DFT results

| compound | symmetry | method | remark | formation energy [eV atom⁻¹] |
|---|---|---|---|---|
| tetragonal intermetallic ZrAuAg<sub>2</sub> | I4/mmm | optB88-vdW | - | -0.18 |
| tetragonal LaAg<sub>2</sub>Si<sub>2</sub> (lanthanum silver silicide) | I4/mmm | r2SCAN | - | -0.49 |
| rhombohedral intermetallic Zr<sub>2</sub>PdAl<sub>3</sub> | R-3m | PET-OMat-S (machine-learned potential) | - | -0.70 |
| monoclinic PbSi<sub>5</sub> (lead silicide) | C2/m | PBEsol | - | 0.19 |
| monoclinic CaLaZnSbO<sub>6</sub> | Cm | HSE06 | - | -2.42 |
| trigonal MgCd<sub>2</sub>Te<sub>3</sub> (magnesium cadmium telluride) | P3m1 | PET-OMAD-S (machine-learned potential) | - | -0.53 |
| tetragonal YNbO<sub>4</sub> (yttrium niobium oxide) | I4<sub>1</sub>/amd | LDA | doubtful: it includes the strain energy of another functional's geometry | -3.45 |
| LaCu2Al | R-3m | PBEsol | - | -0.30 |
| Hg2ZnSeTe2 | Cm | r²SCAN+rVV10 | - | -0.32 |
| cubic intermetallic BaSrAl<sub>4</sub> | F-43m | MACE-MPA-0 (machine-learned potential) | - | -0.22 |
| Ga2SbTe2Se2 | Cm | LAK | doubtful: it includes the strain energy of another functional's geometry | -0.29 |
| tetragonal intermetallic TaRu<sub>5</sub>Al<sub>4</sub> | P4/mmm | PBEsol | - | -0.63 |
| TiSi4C5 | I-4 | WC | doubtful: it includes the strain energy of another functional's geometry | -0.15 |
| rhombohedral CdHg<sub>4</sub>S<sub>3</sub>Te<sub>2</sub> | R3m | LDA | doubtful: it includes the strain energy of another functional's geometry | -0.19 |
| monoclinic RhClIBr | C2 | rVV10 | - | -0.73 |
| cubic Ti<sub>3</sub>TaO (titanium tantalum oxide) | Pm-3m | PBEsol | - | -1.13 |